Calculated properties

At the r²SCAN level, Al3Co2La (530) (Cmcm) shows an electron work function of 3.44 eV.
At the r2SCAN+rVV10 level, a (01-12) slab of niobium subcarbide (Nb2C) (P-3m1) shows an electron work function of 3.72 eV.
At the LDA level, Ge3NbSc4 (211) (I4/mcm) shows an electron work function of 3.31 eV.
According to r²SCAN, the (0001) surface of Ti3Os2C2 (R-3m) has an electron work function of 4.84 eV.
According to r²SCAN, the (110) surface of Ni5Pt3 (Cmmm) has an electron work function of 4.61 eV.
According to r²SCAN, the (0001) surface of Pd2AlGe2 (P-3m1) has an electron work function of 4.91 eV.
According to r²SCAN, OsTi2 (001) (I4/mmm) has an electron work function of 3.98 eV.
According to r²SCAN, the (011) surface of Ta2NbCo3Si3 (Pnma) (no spin) has an electron work function of 4.50 eV.